Computed values

When SiHCl₃ on an initially clean (101̄0) surface of GaN (coverage 1.01 per nm², reacted: split into SiHCl2 (on Ga and N) and Cl (on Ga), 1 Si-Cl bond opened) is calculated with ωB97M-V//r2SCAN+rVV10 (remark: not checked against measurements; other products may be lower), the reactive adsorption energy E_ads vs. gas-phase adsorbate (more negative = stronger binding) is -3.32 eV.